Calculated properties

Crystal, Symmetry, Theory, Result
AuRh5Sc2B2, P4/mbm, r2SCAN, ΔEf -0.75 eV per atom
CuScHfS4, Imma, r2SCAN, m*_DOS (electrons) 0.19 m_0; CB effective density of states at 300 K 2.2e+18 cm^-3; energy offset of the second conduction band from the first 0.43 eV; mh 0.64 m_0; density-of-states mass md* for holes 0.84 m_0; effective valence band density of states (300 K) 1.9e+19 cm^-3
Sr2La2CuTi3O12, P4/mmm, r²SCAN shifted to the HSE06 gap, "refractive index for 589 nm light polarised normal to the c axis 2.50; n (E ∥ c, λ = 589 nm) 2.22"
BiMg3Y4, R-3m, r2SCAN, nearest-neighbour Y–Mg distance 3.14 Å; nearest-neighbour Y–Bi distance 3.29 Å
Ta2Nb5Pd, I4/mmm, r2SCAN, calculated Eg (with SOC) 0.00 eV
La2Ru2In3, P-1, r2SCAN, N(EF) 0.33 per eV per atom
Zn2BiCsCl8, R-3, r²SCAN+rVV10, electron effective mass m* 0.93 m_0
Sb2S3, C2/m, r²SCAN+rVV10, energy offset between the first and second valence bands 0.00 eV
HfSrGe2O7, C2, r2SCAN, "Eg (r2SCAN, no SOC) 4.54 eV"
InZn5Rh6, Immm, r2SCAN, (ρλ)_max (worst transport axis) 9.99 ×10⁻¹⁶ Ω m²
Tc2AmO8, P-3m1, r²SCAN+rVV10, σ_abs/V for a small spherical nanoparticle in water at λ = 400–700 nm 7.1 μm²/μm³; σ_abs/V for a small spherical nanoparticle in water at λ = 700–1350 nm 13 μm²/μm³
Ba3CoRu2O9, P-3m1, r²SCAN+U, bulk modulus K 149 GPa